First-principles data

When the recoil ejection of As from the surface of pristine GaAs(110) (kick 25° from the outward normal at a random open azimuth to the As atom, which has 3 As-Ga bonds to the surface and is outermost, 1.35 nm² cell at 0 K, one trajectory after a recoil of 9.215 eV) is calculated with r2SCAN molecular dynamics, the magnetic moment within the As's atomic spheres (at 12.41 fs) is 0.00 μB, the magnetic moment within the As's atomic spheres (at 24.53 fs) is 0.00 μB, the magnetic moment within the As's atomic spheres (at 38.1 fs) is 0.25 μB, the magnetic moment within the As's atomic spheres (at 56 fs) is 0.82 μB, the magnetic moment within the As's atomic spheres (at 75.51 fs) is 0.91 μB and the magnetic moment within the As's atomic spheres (at 96.64 fs) is 1.00 μB.